With ωB97M-V//ωB97X-D3(BJ), we obtain for the gas-phase dissociative electron attachment e⁻ + EtNH2 → NHEt + H⁻ (parent molecule: ethylamine) (remark: not checked against measurements) a thermochemical threshold energy at 0 K of 3.42 eV. With transition-state theory on optB88-vdW//r2SCAN+rVV10, we obtain for the reaction NMe3 → C3H8N* + H* (by C-H scission, with the H going to the surface's N; NMe3 = trimethylamine) on bare TiN(100) (1.16 nm² cell, gas at 10 Pa) (remark: r2SCAN+rVV10 missed its lab check on sticking probabilities; with estimated vibrations) a log10 of the rate constant of the reaction from the adsorbed state in s⁻¹ (250 °C) of -0.7. With ωB97M-V//ωB97X-D3(BJ), we obtain for the gas-phase dissociation SiF2I⁺ → SiFI⁺ + F (remark: not checked against measurements) a dissociation energy at 0 K of 5.93 eV. With rev-vdW-DF2, we obtain for an adlayer of TiCp on Si-terminated C49-TiSi2(021) (axes a < c < b) (1.36 nm² cell) (remark: lies above a mixture of thinner and denser layers in rev-vdW-DF2) a work function (3.7 per nm²) of 3.67 eV and a mean Bader charge per adsorbate (3.7 per nm²) of 0.59 e.